First-principles data

Crystal, Symmetry, Functional, Atomic volume [Å3/atom]
Sb₂Se₂ICl, C2/m, BEEF-vdW, 34.2